Computed values

an intermediate of the gas-phase reaction Al(CH3CH(CH3)O)(CH3)2 + Si(NH2)4 → Al(CH3)2(NH2) + Si(NH2)3(OCH(CH3)2) (singlet, with both the old and the new bonds; second reactant: a molecular model of an amino group; surface modeled: silicon nitride) was studied in r²SCAN-D4//ωB97X-D3(BJ) (remark: not checked against measurements), where its enthalpy at 298 K relative to the separated reactants equals -85.6 kJ/mol. the post-reaction complex of the ligand exchange ZrCl4 + Al(CH3)3 → Zr(CH3)Cl3 + Al(CH3)2Cl in the gas phase (singlet) was studied in r²SCAN-D4//ωB97X-D3(BJ) (remark: not checked against measurements), where its enthalpy at 298 K relative to the separated reactants equals -74.5 kJ/mol.